{"compound": "argutite (GeO2)", "method": "r2SCAN meta-GGA", "median energy of the optical transitions [eV]": 11.36}
{"compound": "Pt4Ni", "space_group": "I4/m", "method": "DFT (PBEsol)", "magnetic moment [μB per atom]": 0.21}
{"compound": "monoclinic YWN3", "space_group": "No. 12", "system": "(010) surface, slab thickness = 7.1 Å", "method": "HSE12s", "calculated smallest direct gap [eV]": 1.894}
{"compound": "monoclinic Al2PN", "space_group": "No. 8", "system": "oxygen on the phosphorus site (site 1 of 2), substitution level 1/9", "method": "r2SCAN meta-GGA", "lattice constant a [Å]": 6.015, "lattice constant b [Å]": 10.42, "lattice constant c [Å]": 5.491, "change in volume per atom [%]": -1.853}
{"compound": "monoclinic HfTiZr8In2", "space_group": "No. 12", "method": "HSE06 hybrid DFT", "formation energy [eV per atom]": -0.10}
{"compound": "monoclinic Hf2Zr3Se4Te6", "space_group": "No. 8", "method": "vdW-DF3-opt2", "remark": "doubtful: it includes the strain energy of another functional's geometry", "formation energy [eV per atom]": -1.05}
{"compound": "trigonal LaAuAsH", "space_group": "No. 156", "method": "v2-sregTM", "electron effective mass [electron masses]": 0.67}
{"compound": "monoclinic SrCrF5", "space_group": "No. 15", "system": "chlorine on the fluorine site (site 3 of 3), substitution level 1/20", "method": "DFT (PBEsol)", "net spin moment of the cell [μB]": 12, "largest spin moment on one atom [μB]": 2.467}